1. CuAu-type GaInAs₂, Te–vacancy complex (TeAs–VIn), In and Ga in alternate (001) planes (the real alloy is mostly random), charge -2, atom: As with 2 Ga at 2.45 to 2.46 Å and 1 In at 2.61 Å, 2.2 Å from the defect: PBEsol ΔSCF on r2SCAN geometries (remark: such values missed their lab check; one k-point can split like atoms by about 0.3 eV) E_B(As 3d) − E_B(As 3d, perfect crystal) -0.83 eV
2. zinc-blende GaAs in F-43m, Ga on As's site next to interstitial H, charge -1, atom: As with 4 Ga at 2.42 to 2.45 Å, 3.9 Å from the defect: PBEsol ΔSCF on r2SCAN geometries (remark: such values missed their lab check; one k-point can split like atoms by about 0.3 eV) E_B(As 3d) − E_B(As 3d, perfect crystal) -0.34 eV